Calculated properties

PbSnSSe (P2$_1$/m), (010)-oriented surface, 4.2-Å-thick slab
functional: TPSS
remark: doubtful: it includes the strain energy of another functional's geometry
surface energy: 0.15 J/m2

MgSc$_2$Se (magnesium scandium selenide) (R$\bar{3}$m), (11$\bar{2}$0)-oriented surface, 5.4-Å-thick slab
functional: r2SCAN+D3(BJ)-ATM
surface energy: 1.16 J/m2